{"compound": "As in the Si(001) surface at a strain of −3.9% and H chemical potential Δμ = −0.22 eV", "method": "r²SCAN", "surface energy γ [J/m²]": 0.511, "potential at the clearing threshold [eV]": -1.03, "mean value of the surface stress [N/m]": 1.05, "distance in chemical potential to a phase boundary [eV]": 0.12, "energy change upon segregation ΔE_seg [eV]": -0.905}